Simulation summary

| formula | symmetry | functional | calculated band gap [eV] |
|---|---|---|---|
| PbTiO2S | Amm2 | optB86b-vdW | 1.08 |